Calculated properties

an adsorbed O atom on the Cu(100) surface (most favorable site of the most weakly adsorbed atom at a surface coverage of 5.1 O atoms per nm² (3 per supercell), the rest left on the surface) was studied in rev-vdW-DF2, where its largest atomic displacement in the host lattice caused by all the cell's oxygen atoms together equals 0.32 Å and its lattice distortion energy of the host per cell, induced by all O atoms together equals 0.50 eV. the transition state for diffusion of S into the Si-terminated MnP-type RhSi(011) surface (lattice parameters b < a < c, 1.3 S atoms per nm², connecting the favoured on-surface site and the favoured site in the top 2.15 Å) was studied in rev-vdW-DF2 (remark: the saddle leads to a state with a displaced host atom), where its Δr_max (host atoms) equals 0.97 Å and its E_strain(host) equals 3.34 eV. the saddle-point configuration for an inward H hop at the (Al,Ru)-terminated RuAl(110) surface (H coverage 1.3 atoms/nm², between the most stable surface site and the most stable subsurface site up to 2.15 Å deep) was studied in rev-vdW-DF2, where its Δr_max (host atoms) equals 0.30 Å and its E_strain(host) equals 0.33 eV. Within rev-vdW-DF2, the transition state for diffusion of P into the Si-terminated NbSi2(10-12) surface (1.0 P atoms/nm², between its most stable site on the surface and that up to 2.15 Å deep) (remark: the saddle leads to a state with a displaced host atom) is found to have a Δr_max (host atoms) of 1.19 Å and an E_strain(host) of 3.39 eV. the saddle-point configuration for an inward P hop at the Mo(110) surface (P coverage 1.8 atoms/nm², between the most stable surface site and the most stable subsurface site up to 2.15 Å deep) was studied in rev-vdW-DF2 (remark: the saddle leads to a state with a displaced host atom), where its Δr_max (host atoms) equals 0.66 Å and its E_strain(host) equals 4.13 eV. Within rev-vdW-DF2, the transition state for diffusion of H into the Si/Ti-terminated TiSi(210) surface (axes b < c < a, the most weakly bound atom of an adsorbed layer of 10.3 H atoms/nm² (10 per cell), with the others left on the surface, between its most stable site on the surface and that up to 2.15 Å deep) (remark: the saddle leads to a state with another adatom moved) is found to have a largest atomic displacement in the host lattice caused by all the cell's hydrogen atoms together of 0.31 Å and a lattice distortion energy of the host per cell, induced by all H atoms together of 0.89 eV.